Computed values

When rhombohedral CaAg4ZnGa2(10-10) surface (R-3m) (5.1-Å-thick slab) is calculated with HSE06, the calculated bandgap is 0.00 eV.
We ran HSE06 on Na2AgI3 (C2/m) and found that its calculated bandgap is 3.36 eV.
When tetragonal Pt3Cu4(100) surface (I4/mmm) (5.5-Å-thick slab) is calculated with BEEF-vdW, the calculated bandgap is 0.00 eV.
When tetragonal LaIrGa3(100) surface (I4mm) (8.6-Å-thick slab) is calculated with BLYP, the calculated bandgap is 0.00 eV.
When monoclinic IrSbP(010) surface (P21/c) (12.3-Å-thick slab) is calculated with HSE06, the calculated bandgap is 0.51 eV.
We ran HSE06 on triclinic AlGaBi2V4O16 (P1) and found that its calculated bandgap is 3.11 eV.
When tetragonal CaCo2P2(100) surface (P4/nmm) (7.7-Å-thick slab) is calculated with HISS, the calculated bandgap is 0.00 eV.
We ran HSE06 on a (001) surface slab of CaMgF4 (about 8 Å thick, orientation given in the ordered crystal's axes, with hydrogen in place of the outermost fluorine) and found that its calculated bandgap is 5.61 eV.
When monoclinic Zn5SSe2Te2 (Cm) is calculated with HSE06, the calculated bandgap is 1.95 eV.
We ran HSE06@PBE on triclinic HfZrGe2O8 (P-1) and found that its calculated bandgap is 4.42 eV.
When tetragonal ZrTiSn(100) surface (P4/nmm) (9.9-Å-thick slab) is calculated with HSE06, the calculated bandgap is 0.00 eV.
We ran WC on orthorhombic cobalt monoboride (Cmcm) and found that its calculated bandgap is 0.00 eV. As measured, CoB (Pnma) has a band gap of 0 eV (a metal, no gap).
We ran HSE06 on the (001) surface of TiCuSb (I4/mmm) (6.7 Å film) and found that its calculated bandgap is 0.00 eV.
We ran r2SCAN on tetragonal MgAg2GeO4(100) surface (I-4) (10.0-Å-thick slab) and found that its calculated bandgap is 1.02 eV.
When monoclinic Ge5S2SeTe2(010) surface (Cm) (7.9-Å-thick slab) is calculated with HSE06, the calculated bandgap is 0.80 eV.
We ran LDA on orthorhombic SrO3 (Aea2) and found that its calculated bandgap is 2.27 eV.